DFT results

| Compound | Symmetry | System | Theory | Result |
|---|---|---|---|---|
| rhombohedral CdZn4S2Te3 | R3m | (11-20) facet, 6.2 Å film | HISS+SOC | valence band maximum below the vacuum level 6.17 eV |
| trigonal BaY2S3 | P-3m1 | - | r2SCAN meta-GGA | electronic DOS in a window of about ±0.4 eV centered on the Fermi energy 0.371 states/eV per atom |